Relaxed structures from a DFT study of interstitial N at the Si core of the 90° Shockley partial in SiC (F-43m)

They can include metastable forms and reference structures, such as a clean host or a free molecule. Learned potentials proposed many of the starting structures, and made any amorphous part.

The defect in the dipole's cell (C288NSi288, charge +1), relaxed in r2SCAN:
577
Lattice="15.0888 -15.1411 0.0158 16.9147 15.1411 -0.0209 0 0 12.3218" pbc="T T T"
Si 19.155 -9.753 0.017
C 8.439 -7.884 0.014
C 13.818 -7.873 0.008
C 19.14 -7.878 0.014
Si 15.604 -7.251 0.008
Si 20.907 -7.259 0.019
Si 10.232 -7.234 0.013
C 15.635 -5.358 0.007
C 20.925 -5.385 0.015
C 10.255 -5.313 0.014
Si 22.698 -4.787 0.027
Si 6.592 -4.707 0.007
Si 12.072 -4.7 0.013
Si 17.426 -4.735 0.006
C 22.749 -2.902 0.024
C 27.843 -2.913 0.003
C 12.169 -2.802 0.02
C 17.529 -2.845 0
Si 14.016 -2.19 0.008
C 14.285 -0.306 0.008
C 16.281 2.214 -0.001
C 27.272 2.159 0
C 11.061 2.329 0.011
Si 18.084 2.843 -0.006
Si 12.822 2.898 0.009
C 18.154 4.733 0
C 23.55 4.679 0.025
C 12.864 4.763 0.012
Si 25.352 5.329 0.001
Si 9.349 5.393 0.003
Si 14.63 5.38 0.005
Si 19.951 5.351 0.002
C 9.341 7.244 0.005
C 19.963 7.249 -0.002
C 14.633 7.256 0.006
Si 11.104 7.859 0.024
Si 16.398 7.888 -0.002
Si 21.752 7.88 0.003
C 11.079 9.719 0.048
C 16.358 9.774 -0.009
C 21.724 9.782 -0.011
Si 12.825 10.36 0.004
Si 18.121 10.406 -0.015
Si 23.547 2.754 0.061
Si 24.52 -2.322 0.168
Si 10.869 0.486 0.167
C 25.056 -0.499 0.601
Si 8.663 0.495 1.109
C 26.59 -0.491 1.31
C 13.059 -12.932 1.539
Si 14.821 -12.294 1.541
C 14.741 -10.403 1.545
C 20.049 -10.397 1.547
Si 16.509 -9.772 1.547
C 16.49 -7.884 1.547
C 18.288 -5.371 1.547
C 7.535 -5.31 1.546
Si 14.762 -4.725 1.549
Si 9.34 -4.632 1.534
C 20.144 -2.871 1.541
C 3.799 -2.84 1.535
C 14.867 -2.831 1.549
C 9.366 -2.668 1.496
Si 5.578 -2.194 1.545
Si 16.692 -2.203 1.539
Si 11.286 -2.124 1.548
C 22.168 -0.384 1.487
C 5.291 -0.302 1.515
C 16.942 -0.317 1.52
Si 3.48 0.324 1.523
Si 18.766 0.311 1.495
Si 30.181 0.314 1.5
C 3.284 2.216 1.524
C 13.655 2.235 1.548
C 18.964 2.198 1.526
C 8.484 2.326 1.481
Si 26.271 2.727 1.547
Si 20.799 2.802 1.531
Si 5.02 2.866 1.528
Si 15.435 2.859 1.541
Si 10.221 2.957 1.546
C 15.499 4.742 1.544
C 20.846 4.705 1.54
C 26.244 4.667 1.536
Si 6.712 5.377 1.544
Si 17.278 5.369 1.539
C 22.662 7.243 1.545
C 17.286 7.258 1.538
Si 13.75 7.882 1.548
Si 19.065 7.883 1.537
C 13.712 9.756 1.547
C 19.027 9.776 1.528
Si 15.461 10.399 1.532
Si 20.804 10.407 1.528
C 15.37 12.284 1.516
Si 17.11 12.93 1.511
C 16.902 14.822 1.499
Si 11.129 -9.8 1.551
C 11.124 -7.878 1.552
C 21.782 -7.9 1.557
Si 18.261 -7.255 1.551
Si 23.547 -7.293 1.559
Si 7.539 -7.238 1.555
Si 12.922 -7.244 1.551
C 23.54 -5.447 1.562
C 12.952 -5.336 1.556
Si 20.064 -4.756 1.552
Si 25.289 -4.834 1.626
Si 21.921 -2.274 1.554
Si 26.963 -2.326 1.551
C 11.738 -0.268 1.617
Si 13.5 0.35 1.559
C 10.232 4.802 1.552
Si 22.654 5.322 1.563
Si 11.998 5.395 1.552
C 11.991 7.253 1.56
C 25.26 -2.992 1.713
C 24.385 2.106 1.653
Si 23.919 0.232 1.865
C 7.977 -0.261 2.659
Si 8.41 -2.056 3.034
C 29.282 -0.333 2.999
Si 21.341 0.267 3.018
Si 27.403 0.267 2.956
Si 6.194 0.37 3.01
Si 14.464 12.92 3.048
C 15.728 -12.927 3.078
Si 17.48 -12.294 3.078
C 12.051 -10.418 3.085
C 17.403 -10.408 3.083
Si 13.833 -9.778 3.084
Si 19.159 -9.774 3.085
C 8.437 -7.888 3.094
C 13.819 -7.879 3.086
C 19.135 -7.899 3.087
Si 15.604 -7.254 3.086
Si 20.897 -7.282 3.091
Si 10.225 -7.223 3.088
C 15.638 -5.362 3.086
C 20.902 -5.423 3.09
C 10.235 -5.283 3.087
Si 22.667 -4.847 3.096
Si 6.604 -4.696 3.089
Si 12.058 -4.69 3.094
Si 17.427 -4.736 3.085
C 22.672 -3.021 3.09
C 27.847 -2.899 3.098
C 6.555 -2.805 3.083
C 12.139 -2.772 3.101
C 17.528 -2.847 3.081
Si 2.865 -2.212 3.072
Si 14.019 -2.183 3.089
Si 19.322 -2.224 3.078
C 2.646 -0.319 3.057
C 14.319 -0.3 3.093
C 19.544 -0.336 3.056
Si 0.837 0.321 3.054
Si 16.126 0.33 3.075
Si 10.916 0.44 3.117
C 5.911 2.241 3.06
C 16.294 2.216 3.077
C 21.66 2.154 3.094
C 27.247 2.165 3.059
C 11.07 2.304 3.099
Si 18.095 2.842 3.072
Si 29.036 2.822 3.053
Si 7.643 2.864 3.078
Si 12.827 2.903 3.083
C 7.608 4.748 3.082
C 18.159 4.732 3.077
C 23.546 4.677 3.125
C 12.868 4.769 3.092
Si 19.955 5.349 3.08
Si 25.351 5.325 3.083
Si 9.35 5.404 3.086
Si 14.634 5.384 3.084
C 19.965 7.248 3.076
C 9.339 7.254 3.089
C 14.634 7.259 3.086
Si 11.108 7.856 3.106
Si 16.399 7.889 3.079
Si 21.754 7.88 3.081
C 11.089 9.705 3.13
C 16.357 9.774 3.073
C 21.728 9.783 3.068
Si 12.825 10.364 3.093
Si 18.12 10.404 3.067
C 18.023 12.294 3.054
Si 23.535 2.755 3.182
Si 24.353 -2.347 3.266
C 9.274 -0.186 3.5
C 23.842 -0.514 3.729
C 22.302 -0.504 4.404
C 26.734 -0.378 4.541
C 13.044 -12.935 4.613
Si 14.814 -12.298 4.614
C 14.736 -10.406 4.622
C 20.051 -10.396 4.622
Si 11.148 -9.778 4.626
Si 16.506 -9.775 4.621
C 11.134 -7.866 4.623
C 16.487 -7.887 4.625
C 21.783 -7.892 4.631
Si 18.258 -7.259 4.623
Si 23.548 -7.282 4.645
Si 7.533 -7.248 4.636
Si 12.928 -7.241 4.625
C 18.283 -5.378 4.625
C 23.542 -5.429 4.649
C 7.523 -5.33 4.631
C 12.958 -5.337 4.623
Si 20.058 -4.769 4.626
Si 9.32 -4.666 4.642
Si 14.766 -4.726 4.624
C 20.131 -2.895 4.622
C 3.802 -2.838 4.615
C 14.873 -2.833 4.623
Si 21.904 -2.33 4.612
Si 26.958 -2.269 4.628
Si 5.581 -2.199 4.598
Si 16.694 -2.203 4.621
Si 11.23 -2.14 4.614
C 5.336 -0.301 4.558
C 16.936 -0.316 4.621
N 11.784 -0.21 4.621
Si 3.501 0.327 4.578
Si 18.745 0.315 4.604
Si 30.155 0.312 4.556
Si 13.538 0.371 4.619
C 3.289 2.216 4.597
C 13.66 2.241 4.626
C 18.951 2.203 4.617
Si 20.778 2.816 4.62
Si 26.341 2.807 4.632
Si 5.023 2.866 4.594
Si 15.447 2.863 4.619
Si 10.231 2.976 4.631
C 15.502 4.746 4.624
C 20.838 4.713 4.625
C 26.28 4.711 4.618
C 10.234 4.813 4.627
Si 22.645 5.331 4.647
Si 6.712 5.385 4.609
Si 12.003 5.401 4.633
Si 17.283 5.37 4.619
C 22.656 7.244 4.628
C 11.993 7.256 4.644
C 17.288 7.258 4.619
Si 13.753 7.882 4.628
Si 19.067 7.882 4.616
C 13.716 9.751 4.627
C 19.029 9.777 4.609
Si 15.462 10.402 4.612
Si 20.805 10.407 4.606
C 15.368 12.29 4.595
Si 17.109 12.932 4.589
C 16.892 14.824 4.56
Si 25.299 -4.822 4.685
C 25.275 -2.972 4.738
C 9.315 -2.72 4.65
C 24.559 2.141 4.737
C 8.492 2.321 4.685
Si 24.988 0.259 4.949
Si 8.905 0.545 5.104
Si 21.513 0.257 6.048
Si 17.471 -12.289 6.148
C 12.152 -2.776 6.134
C 2.651 -0.311 6.122
C 19.63 -0.34 6.104
C 29.363 -0.336 6.113
Si 0.826 0.323 6.124
Si 27.568 0.266 6.073
Si 6.046 0.359 6.125
Si 10.967 0.53 6.108
C 21.691 2.154 6.137
C 5.886 2.251 6.149
Si 29.047 2.833 6.146
Si 18.124 10.409 6.148
C 18.028 12.3 6.135
Si 14.469 12.911 6.135
C 15.721 -12.926 6.151
C 12.055 -10.41 6.166
C 17.402 -10.401 6.157
Si 13.836 -9.774 6.165
Si 19.155 -9.753 6.152
C 8.439 -7.888 6.177
C 13.819 -7.875 6.165
C 19.14 -7.878 6.161
Si 15.605 -7.252 6.165
Si 20.907 -7.256 6.167
Si 10.234 -7.241 6.166
C 15.637 -5.359 6.166
C 20.925 -5.383 6.17
C 10.256 -5.325 6.159
Si 22.698 -4.785 6.186
Si 6.588 -4.714 6.167
Si 12.066 -4.699 6.154
Si 17.428 -4.735 6.165
C 22.75 -2.901 6.185
C 27.844 -2.912 6.164
C 6.51 -2.82 6.165
C 17.531 -2.845 6.162
Si 2.872 -2.203 6.151
Si 8.297 -2.168 6.185
Si 14.017 -2.189 6.155
Si 19.333 -2.223 6.154
C 14.283 -0.303 6.161
Si 16.1 0.331 6.156
C 16.284 2.217 6.162
C 27.272 2.159 6.16
C 11.112 2.365 6.166
Si 18.088 2.845 6.157
Si 23.546 2.753 6.224
Si 12.856 2.927 6.175
Si 7.587 2.959 6.161
C 18.156 4.734 6.162
C 23.549 4.677 6.187
C 7.582 4.803 6.168
C 12.879 4.783 6.171
Si 25.351 5.326 6.163
Si 9.348 5.402 6.167
Si 14.641 5.392 6.167
Si 19.952 5.352 6.164
C 9.341 7.25 6.171
C 19.963 7.249 6.161
C 14.638 7.264 6.168
Si 11.105 7.862 6.186
Si 16.402 7.893 6.16
Si 21.751 7.878 6.164
C 11.08 9.722 6.211
C 16.361 9.779 6.154
C 21.721 9.78 6.153
Si 12.826 10.362 6.165
Si 24.521 -2.321 6.329
C 7.798 -0.3 6.311
C 25.056 -0.498 6.762
C 26.591 -0.49 7.471
C 22.169 -0.384 7.65
C 16.901 14.825 7.648
C 13.058 -12.931 7.696
Si 14.819 -12.293 7.696
C 14.741 -10.402 7.702
C 20.031 -10.361 7.692
Si 11.131 -9.803 7.71
Si 16.509 -9.771 7.701
C 11.126 -7.883 7.709
C 16.49 -7.883 7.704
C 21.773 -7.87 7.712
Si 18.262 -7.254 7.704
Si 23.545 -7.285 7.72
Si 7.54 -7.242 7.718
Si 12.922 -7.244 7.705
C 18.288 -5.372 7.705
C 23.54 -5.441 7.725
C 7.542 -5.308 7.707
C 12.951 -5.332 7.702
Si 20.064 -4.755 7.709
Si 9.358 -4.679 7.688
Si 14.762 -4.724 7.705
C 20.144 -2.871 7.702
C 3.811 -2.823 7.706
C 9.398 -2.753 7.656
C 14.86 -2.829 7.703
Si 21.921 -2.273 7.715
Si 26.963 -2.325 7.712
Si 5.583 -2.154 7.705
Si 16.687 -2.205 7.699
Si 11.29 -2.147 7.676
C 5.245 -0.264 7.684
C 11.642 -0.263 7.66
C 16.926 -0.318 7.689
Si 3.44 0.342 7.68
Si 18.76 0.311 7.661
Si 30.18 0.315 7.654
Si 13.459 0.351 7.697
C 3.258 2.231 7.678
C 13.652 2.231 7.71
C 18.961 2.198 7.691
C 8.436 2.332 7.715
Si 26.272 2.727 7.708
Si 20.798 2.802 7.694
Si 4.973 2.917 7.665
Si 10.215 2.922 7.713
Si 15.435 2.857 7.706
C 15.498 4.741 7.706
C 20.846 4.706 7.702
C 26.245 4.665 7.697
C 10.219 4.776 7.71
Si 22.654 5.323 7.726
Si 6.69 5.423 7.689
Si 11.991 5.384 7.712
Si 17.279 5.37 7.702
C 11.986 7.245 7.722
C 22.664 7.246 7.707
C 17.289 7.26 7.701
Si 13.747 7.878 7.709
Si 19.069 7.888 7.698
C 13.711 9.753 7.709
C 19.034 9.784 7.692
Si 15.46 10.399 7.694
Si 20.812 10.422 7.689
C 15.369 12.284 7.677
Si 17.108 12.931 7.671
Si 25.29 -4.832 7.788
C 24.386 2.105 7.815
C 25.261 -2.99 7.875
Si 8.232 0.519 7.885
Si 23.919 0.232 8.027
Si 27.404 0.267 9.116
C 15.715 -12.923 9.238
Si 17.461 -12.281 9.239
C 12.052 -10.417 9.247
C 17.396 -10.399 9.244
Si 13.834 -9.776 9.244
Si 19.147 -9.756 9.246
C 13.818 -7.876 9.246
C 19.131 -7.887 9.248
Si 15.605 -7.253 9.246
C 15.636 -5.361 9.245
C 10.249 -5.308 9.246
Si 6.646 -4.65 9.247
Si 12.066 -4.694 9.248
Si 17.426 -4.738 9.246
C 12.141 -2.784 9.246
C 17.524 -2.849 9.241
C 6.642 -2.665 9.237
Si 2.857 -2.2 9.233
Si 14.003 -2.187 9.247
Si 19.32 -2.226 9.239
Si 8.597 -2.146 9.233
C 2.607 -0.307 9.213
C 9.162 -0.313 9.199
C 19.541 -0.338 9.217
C 29.283 -0.332 9.158
Si 0.813 0.325 9.211
Si 16.084 0.328 9.239
Si 21.339 0.267 9.179
Si 5.976 0.531 9.224
C 11.026 2.24 9.245
C 16.283 2.213 9.242
C 27.248 2.165 9.22
C 5.817 2.376 9.222
Si 18.089 2.841 9.235
Si 29.037 2.822 9.214
Si 12.801 2.866 9.25
Si 7.558 3.012 9.228
C 18.159 4.734 9.239
C 7.575 4.838 9.234
Si 25.353 5.324 9.245
Si 9.347 5.407 9.247
Si 14.622 5.369 9.246
Si 19.958 5.356 9.242
C 14.627 7.247 9.247
C 9.341 7.256 9.25
C 19.975 7.262 9.238
Si 16.395 7.885 9.24
Si 21.769 7.899 9.242
C 16.356 9.771 9.234
C 21.758 9.826 9.23
Si 18.119 10.405 9.228
C 18.02 12.295 9.215
Si 14.463 12.92 9.209
C 8.44 -7.888 9.256
Si 20.892 -7.266 9.253
Si 10.233 -7.235 9.25
C 20.9 -5.413 9.252
Si 22.666 -4.843 9.257
C 22.673 -3.018 9.252
C 27.846 -2.899 9.259
C 14.246 -0.301 9.254
Si 10.883 0.365 9.252
C 21.659 2.154 9.256
Si 23.535 2.755 9.344
C 12.848 4.74 9.251
C 23.547 4.678 9.287
Si 11.108 7.854 9.267
C 11.089 9.704 9.292
Si 12.825 10.363 9.254
Si 24.354 -2.346 9.428
C 23.842 -0.513 9.891
Si 8.181 0.535 10.476
C 22.302 -0.503 10.565
C 26.735 -0.378 10.702
C 5.201 -0.268 10.732
Si 30.151 0.312 10.72
C 8.429 2.336 10.734
C 16.884 14.825 10.725
C 13.042 -12.935 10.777
Si 14.811 -12.296 10.78
C 14.736 -10.404 10.786
C 20.031 -10.36 10.798
Si 11.149 -9.778 10.79
Si 16.505 -9.773 10.788
C 11.135 -7.867 10.791
C 16.486 -7.885 10.789
C 21.776 -7.87 10.797
Si 18.258 -7.258 10.791
Si 23.547 -7.279 10.807
Si 7.54 -7.24 10.795
Si 12.928 -7.239 10.788
C 18.283 -5.378 10.79
C 23.543 -5.427 10.809
C 7.542 -5.307 10.79
C 12.957 -5.335 10.788
Si 20.057 -4.769 10.791
Si 25.299 -4.822 10.846
Si 9.356 -4.676 10.801
Si 14.764 -4.724 10.787
C 20.13 -2.895 10.784
C 3.808 -2.827 10.768
C 9.397 -2.751 10.814
C 14.865 -2.831 10.784
Si 21.903 -2.33 10.773
Si 26.958 -2.269 10.789
Si 5.578 -2.151 10.762
Si 16.686 -2.204 10.781
Si 11.285 -2.149 10.821
C 16.918 -0.318 10.775
Si 3.421 0.341 10.752
Si 13.426 0.347 10.817
Si 18.734 0.314 10.76
C 3.256 2.231 10.766
C 13.637 2.226 10.791
C 18.948 2.203 10.777
Si 20.777 2.817 10.78
Si 26.343 2.807 10.793
Si 4.972 2.918 10.781
Si 10.202 2.91 10.779
Si 15.426 2.852 10.783
C 15.493 4.737 10.785
C 20.839 4.717 10.786
C 26.281 4.711 10.78
C 10.216 4.768 10.782
Si 22.648 5.336 10.807
Si 6.693 5.42 10.783
Si 11.986 5.377 10.795
Si 17.276 5.367 10.78
C 11.985 7.239 10.803
C 17.288 7.256 10.779
C 22.661 7.254 10.787
Si 13.746 7.871 10.789
Si 19.068 7.885 10.778
C 13.712 9.744 10.787
C 19.034 9.781 10.768
Si 15.458 10.398 10.772
Si 20.812 10.419 10.768
C 15.365 12.287 10.755
Si 17.103 12.931 10.75
C 25.276 -2.972 10.899
C 11.575 -0.263 10.864
C 24.561 2.141 10.898
Si 24.989 0.26 11.11
C 7.761 -0.29 12.022
Si 21.512 0.258 12.206
Si 27.569 0.265 12.237
C 15.718 -12.926 12.321
Si 17.468 -12.288 12.328
C 12.055 -10.41 12.331
C 17.401 -10.4 12.33
Si 13.836 -9.772 12.33
C 6.515 -2.814 12.313
Si 2.867 -2.205 12.313
Si 19.331 -2.222 12.315
Si 8.298 -2.138 12.268
C 2.627 -0.312 12.304
C 19.628 -0.34 12.26
C 29.363 -0.337 12.278
Si 0.816 0.322 12.298
Si 16.09 0.327 12.313
Si 6.013 0.355 12.27
C 5.88 2.249 12.293
C 21.691 2.155 12.296
Si 29.047 2.833 12.31
Si 7.589 2.947 12.3
C 7.582 4.794 12.308
C 18.024 12.296 12.292
Si 14.469 12.91 12.297
